| compound | symmetry | theory | remark | ΔE_mix vs. Imma ScIn2Te4 and Imma ScAl2Te4 [meV atom⁻¹] |
|---|---|---|---|---|
| InAl3Sc2Te8 | C2/m | BLYP | doubtful: it includes the strain energy of another functional's geometry | 1.729 |